crystal & space group & method & result \\
\hline
Sc$_6$As$_4$SeS & C2 & DFT-r2SCAN & theoretical density 4.683 g cm⁻³; average distance from each atom to its closest neighbor 2.690 Å; lattice parameter a 6.668 Å; b-axis length 11.53 Å; unit-cell parameter c 6.661 Å; angle between the a and c axes of the conventional cell 109.5 ° \\
Mg$_8$Si$_3$Ge & Pm$\bar{3}$m & DFT-r2SCAN & theoretical density 2.296 g cm⁻³; average distance from each atom to its closest neighbor 2.742 Å; lattice parameter a 6.334 Å; avg. distance from Ge to its 8 NNs 2.747 Å; avg. distance from Si to its 8 NNs 2.741 Å \\
Pd$_2$CoGe$_8$ & P$\bar{1}$ & DFT-r2SCAN & theoretical density 7.276 g cm⁻³; average distance from each atom to its closest neighbor 2.369 Å; lattice parameter a 4.791 Å; b-axis length 5.906 Å; unit-cell parameter c 7.486 Å; mean nearest-neighbor distance d$_{NN}$(Ge) 2.350 Å \\
Mo$_6$NbTaTi & P312 & DFT-r2SCAN & theoretical density 10.24 g cm⁻³; average distance from each atom to its closest neighbor 2.724 Å; lattice parameter a 7.738 Å; unit-cell parameter c 2.806 Å; avg. distance from Ta to its 8 NNs 2.772 Å; avg. distance from Nb to its 8 NNs 2.772 Å \\
Al$_4$Rh$_2$CoMn & I4mm & DFT-PBEsol & theoretical density 7.088 g cm⁻³; average distance from each atom to its closest neighbor 2.525 Å; lattice parameter a 4.112 Å; unit-cell parameter c 23.70 Å; avg. distance from Co to its 8 NNs 2.519 Å; avg. distance from Rh to its 8 NNs 2.538 Å \\
Cu$_6$PtNiCo$_2$ & Pm & DFT-r2SCAN & theoretical density 10.64 g cm⁻³; average distance from each atom to its closest neighbor 2.511 Å; lattice parameter a 4.348 Å; b-axis length 2.570 Å; unit-cell parameter c 10.59 Å; angle between the a and c axes of the conventional cell 96.94 ° \\
Al$_5$Cu$_2$RuAgNi & Cm & DFT-r2SCAN & theoretical density 6.127 g cm⁻³; average distance from each atom to its closest neighbor 2.452 Å; lattice parameter a 12.37 Å; b-axis length 3.990 Å; unit-cell parameter c 6.786 Å; angle between the a and c axes of the conventional cell 121.0 ° \\
In6Te4SeS3 & P1 & DFT-r2SCAN & theoretical density 5.984 g cm⁻³; average distance from each atom to its closest neighbor 2.750 Å; lattice parameter a 6.968 Å; b-axis length 8.104 Å; unit-cell parameter c 8.189 Å; avg. distance from S to its 5 NNs 2.797 Å \\
In$_3$AlAu$_4$Ti$_4$ & Imm2 & DFT-r2SCAN & theoretical density 10.44 g cm⁻³; average distance from each atom to its closest neighbor 2.715 Å; lattice parameter a 4.592 Å; b-axis length 11.72 Å; unit-cell parameter c 7.985 Å; avg. distance from Al to its 11 NNs 2.849 Å \\
Cd$_4$Zn$_2$Mg$_3$Se$_9$ & Cm & DFT-r2SCAN & theoretical density 4.748 g cm⁻³; average distance from each atom to its closest neighbor 2.531 Å; lattice parameter a 7.315 Å; b-axis length 12.66 Å; unit-cell parameter c 10.30 Å; angle between the a and c axes of the conventional cell 90.17 ° \\
CsRbK4Br6 & C2/m & DFT-r2SCAN & theoretical density 3.035 g cm⁻³; average distance from each atom to its closest neighbor 3.343 Å; lattice parameter a 25.00 Å; b-axis length 4.780 Å; unit-cell parameter c 8.290 Å; angle between the a and c axes of the conventional cell 109.3 ° \\
FrLi2P & Pmmn & DFT-PBEsol & theoretical density 4.485 g cm⁻³; average distance from each atom to its closest neighbor 2.763 Å; lattice parameter a 4.352 Å; b-axis length 6.838 Å; unit-cell parameter c 6.665 Å; avg. distance from Li to its 6 NNs 2.545 Å \\